Computed values

r2SCAN with HSE06 band edges predicts that the GaN (000-1)–Sn interface (remark: this method failed its lab check) has an n-type barrier height of 0.96 eV and a p-type barrier height of 2.19 eV.